Computed values

[DFT (r2SCAN)] monoclinic hafnia, substitutional bromine on the oxygen site (Br_O), 3-fold Hf-coordinated O site, mean distance 2.08 Å, total magnetic moment 1 μB for q = +4 and 0 μB for q = +3 (remark: it has rearranged away from the named sites; one charge is never the lowest (negative U); one charge would lose its carrier to a band; the host also self-traps holes; such barriers missed their lab check, and real ones can be far lower): hole capture barrier Eb (classical, CCD, initial charge state q = +3) = 0.57 eV
[DFT (r2SCAN)] wurtzite gallium(III) nitride (P63mc), nitrogen self-interstitial (N_i), net magnetization 1 μB (q = +2), 2 μB (q = +1) (remark: one charge would lose its carrier to a band; such barriers missed their lab check, and real ones can be far lower): height of the crossing point above the initial-state minimum in the configuration coordinate diagram, electron capture at q = +2 = 0.60 eV, hole capture barrier Eb (classical, CCD, initial charge state q = +1) = 0.27 eV
[DD-r2SCAN] beta-Si3N4 (P63/m), P on N's site, on the N site with 3 Si neighbours at a mean 1.74 Å, net spin 1 μB at charge -1 and 0 μB at charge -2, in a metastable form at charge -1 (remark: one charge is never the lowest (negative U); such barriers missed their lab check, and real ones can be far lower): height of the crossing point above the initial-state minimum in the configuration coordinate diagram, electron capture at q = -1 = 0.44 eV, Marcus-theory energy barrier to electron capture, initial charge -1 = 0.53 eV
[hybrid DFT (HSE06)] diamond cubic Si (Fd-3m), Te on Si's site next to a vacancy of Si, net spin 1 μB at charge +1 and 2 μB at charge 0 (remark: the spin is unsure; the carrier changes its orbital on the way; from an extrapolated curve; such barriers missed their lab check, and real ones can be far lower): height of the crossing point above the initial-state minimum in the configuration coordinate diagram, electron capture at q = +1 = 0.22 eV, hole capture barrier Eb (classical, CCD, initial charge state q = 0) = 0.11 eV
[DFT (r2SCAN)] ordered Hf0.5Zr0.5O2 (Pc), substitutional copper on the hafnium site (Cu_Hf), net magnetization 2 μB (q = -1), 1 μB (q = -2) (remark: from an extrapolated curve; such barriers missed their lab check, and real ones can be far lower): height of the crossing point above the initial-state minimum in the configuration coordinate diagram, electron capture at q = -1 = 1.94 eV